Simulation summary

compound, case, theory, remark, ²⁷Al principal hyperfine constant Aii (smallest in magnitude) [MHz], intermediate-magnitude principal value of the ²⁷Al hyperfine tensor [MHz], aluminum-27 A-tensor principal value with the largest magnitude [MHz]
aluminum nitride, "v_N-Mg_Al associate, charge +1, spin 1/2, about Cs symmetry, nucleus: Al with 3 N at 1.82 to 1.83 Å, 3.6 Å from the atom with the most spin", HSE06, the isotropic part lacks core polarization, 0.95, -11.5, -11.5
alpha-alumina, "Zn_Al-Cl_O associate, charge +1, spin 1/2, about C1 symmetry, nucleus: Al with 5 O at 1.78 to 2.03 Å and 1 Cl at 2.25 Å, 2.03 Å from the atom with the most spin", HSE06, the isotropic part lacks core polarization, -8.36, -10.7, -11.1